CuAl2 in I4/mcm, free-standing 0.75 nm thick (101) film, 12 atomic layers, both faces Al-terminated and cut 0.34 Å above the next Cu layer, with 4.3 Cl atoms/nm² adsorbed in an ordered layer on the top face, 300 K, current along [010] by PBEsol on rescaled r2SCAN geometries (remark: not checked against measurements) => ballistic conductance per width (Fermi level shifted by -0.2 eV) 5.66 G₀/nm, ballistic conductance per width (Fermi level shifted by -0.1 eV) 5.78 G₀/nm, ballistic conductance per width (Fermi level shifted by +0.1 eV) 6.47 G₀/nm, ballistic conductance per width (Fermi level shifted by +0.2 eV) 5.72 G₀/nm
Nb3Al in Pm-3n, free-standing 1.09 nm thick (111) film, 15 atomic layers, both faces Al-terminated, 300 K, current along [1-21] by PBEsol on rescaled r2SCAN geometries (remark: not checked against measurements) => ballistic conductance per width 3.29 G₀/nm, ballistic conductance per cross-sectional area 0.236 ×10¹⁵ S/m², ratio to the bulk's ballistic conductance per area 0.236, ratio to the bulk's conductivity (at the same constant relaxation time) 0.110
orthorhombic dinickel silicide in Pnma, freestanding (010) thin film (t = 0.92 nm), 5 atomic layers, 300 K, current along [001] by PBEsol on rescaled r2SCAN geometries (remark: not checked against measurements) => ballistic conductance per width (Fermi level shifted by -0.2 eV) 4.93 G₀/nm, ballistic conductance per width (Fermi level shifted by -0.1 eV) 4.98 G₀/nm, ballistic conductance per width (Fermi level shifted by +0.1 eV) 9.55 G₀/nm, ballistic conductance per width (Fermi level shifted by +0.2 eV) 9.58 G₀/nm
cubic tantalum monocarbide in Fm3̄m, freestanding (110) thin film (t = 0.63 nm), 4 atomic layers, 300 K, current along [1-10] by RPBE on rescaled r2SCAN geometries (remark: not checked against measurements) => ballistic conductance per width 6.11 G₀/nm, ballistic conductance per cross-sectional area 0.744 ×10¹⁵ S/m², ratio to the bulk's ballistic conductance per area 0.703, ratio to the bulk's conductivity (at the same constant relaxation time) 0.461
TaAs in I41md, free-standing 0.59 nm thick (001) film, 4 atomic layers, unlike faces with the top one Ta-terminated, with 8.4 O atoms/nm² adsorbed in an ordered layer on the top face, 300 K, current along the more conductive in-plane <100> axis by PBEsol + non-self-consistent spin-orbit coupling on rescaled r2SCAN geometries (remark: not checked against measurements) => ballistic conductance per width (Fermi level shifted by -0.2 eV) 3.88 G₀/nm, ballistic conductance per width (Fermi level shifted by -0.1 eV) 4.17 G₀/nm, ballistic conductance per width (Fermi level shifted by +0.1 eV) 4.26 G₀/nm, ballistic conductance per width (Fermi level shifted by +0.2 eV) 4.30 G₀/nm
Al3Ir in P63/mmc, free-standing 0.43 nm thick (11-20) film, 2 atomic layers, 300 K, current along [0001] by DFT (r2SCAN) (remark: not checked against measurements) => ballistic conductance per width 3.09 G₀/nm, ballistic conductance per cross-sectional area 0.560 ×10¹⁵ S/m², ratio to the bulk's ballistic conductance per area 1.68, ratio to the bulk's conductivity (at the same constant relaxation time) 1.72
Ta2Si in I4/mcm, free-standing 1.16 nm thick (110) film, 11 atomic layers, both faces Ta-terminated and cut 0.75 Å above the next Si layer, 300 K, current along [1-1-1] by DFT (r2SCAN) (remark: not checked against measurements) => ballistic conductance per width (Fermi level shifted by -0.2 eV) 8.75 G₀/nm, ballistic conductance per width (Fermi level shifted by -0.1 eV) 9.34 G₀/nm, ballistic conductance per width (Fermi level shifted by +0.1 eV) 7.13 G₀/nm, ballistic conductance per width (Fermi level shifted by +0.2 eV) 7.76 G₀/nm
orthorhombic zirconium disilicide in Cmcm, freestanding (110) thin film (t = 1.19 nm), 20 atomic layers, both faces Si-terminated and cut 0.37 Å above the next Si layer, 300 K, current along [1-10] by RPBE on rescaled r2SCAN geometries (remark: not checked against measurements) => ballistic conductance per width 3.49 G₀/nm, ballistic conductance per cross-sectional area 0.225 ×10¹⁵ S/m², ratio to the bulk's ballistic conductance per area 0.969, ratio to the bulk's conductivity (at the same constant relaxation time) 0.644
orthorhombic nickel monosilicide in Pnma, freestanding (010) thin film (t = 3 nm), 18 atomic layers, with 3.5 H atoms/nm² adsorbed in an ordered layer on the top face, 300 K, current along [001] by DFT (r2SCAN) (remark: not checked against measurements) => ballistic conductance per width 13.7 G₀/nm, ballistic conductance per cross-sectional area 0.354 ×10¹⁵ S/m², ratio to the bulk's ballistic conductance per area 0.705, ratio to the bulk's conductivity (at the same constant relaxation time) 0.457, ratio to the clean film's ballistic conductance (along the same crystal direction) 0.851
Ni2Al3 in P-3m1, free-standing 0.8 nm thick (11-20) film, 4 atomic layers, 300 K, current along [0001] by PBEsol on rescaled r2SCAN geometries (remark: not checked against measurements) => ballistic conductance per width (Fermi level shifted by -0.2 eV) 7.24 G₀/nm, ballistic conductance per width (Fermi level shifted by -0.1 eV) 6.60 G₀/nm, ballistic conductance per width (Fermi level shifted by +0.1 eV) 6.87 G₀/nm, ballistic conductance per width (Fermi level shifted by +0.2 eV) 6.77 G₀/nm
tetragonal diplatinum silicide in I4/mmm, freestanding (112) thin film (t = 1.22 nm), 6 atomic layers, 300 K, current along [11-1] by PBEsol on rescaled r2SCAN geometries (remark: not checked against measurements) => ballistic conductance per width 8.61 G₀/nm, ballistic conductance per cross-sectional area 0.548 ×10¹⁵ S/m², ratio to the bulk's ballistic conductance per area 0.674, ratio to the bulk's conductivity (at the same constant relaxation time) 0.541
hexagonal tantalum disilicide in P6₂22, freestanding (101̄1) thin film (t = 0.78 nm), 20 atomic layers, both faces Si-terminated and cut 0.67 Å above the next Si layer, 300 K, current along [11-2-3] by RPBE on rescaled r2SCAN geometries (remark: not checked against measurements) => ballistic conductance per width (Fermi level shifted by -0.2 eV) 1.74 G₀/nm, ballistic conductance per width (Fermi level shifted by -0.1 eV) 1.54 G₀/nm, ballistic conductance per width (Fermi level shifted by +0.1 eV) 2.76 G₀/nm, ballistic conductance per width (Fermi level shifted by +0.2 eV) 3.44 G₀/nm
Au in Fm-3m, free-standing 0.71 nm thick (111) film, 3 atomic layers, with 6.8 O atoms/nm² adsorbed in an ordered layer on the top face, 300 K, current along [1-21] by RPBE on rescaled r2SCAN geometries (remark: not checked against measurements; partly reconstructed from the ideal cut) => ballistic conductance per width (Fermi level shifted by -0.2 eV) 4.71 G₀/nm, ballistic conductance per width (Fermi level shifted by -0.1 eV) 4.83 G₀/nm, ballistic conductance per width (Fermi level shifted by +0.1 eV) 4.89 G₀/nm, ballistic conductance per width (Fermi level shifted by +0.2 eV) 4.91 G₀/nm
tetragonal niobium phosphide in I4₁md, freestanding (112) thin film (t = 1.09 nm), 10 atomic layers, unlike faces with the top one Nb-terminated, with 3.4 H atoms/nm² adsorbed in an ordered layer on the top face, 300 K, current along [1-10] by RPBE on rescaled r2SCAN geometries (remark: not checked against measurements; functionals differ widely on its moments) => ballistic conductance per width 2.89 G₀/nm, ballistic conductance per cross-sectional area 0.204 ×10¹⁵ S/m², ratio to the bulk's ballistic conductance per area 2.98, ratio to the bulk's conductivity (at the same constant relaxation time) 1.23, share of the ballistic conductance in the majority spin channel 52 %, ratio to the clean film's ballistic conductance (along the same crystal direction) 0.817
cubic osmium monosilicide in Pm3̄m, freestanding (111) thin film (t = 1.1 nm), 13 atomic layers, both faces Si-terminated, 300 K, current along [10-1] by DFT (r2SCAN) (remark: not checked against measurements) => ballistic conductance per width 8.16 G₀/nm, ballistic conductance per cross-sectional area 0.573 ×10¹⁵ S/m², ratio to the bulk's ballistic conductance per area 1.25, ratio to the bulk's conductivity (at the same constant relaxation time) 0.928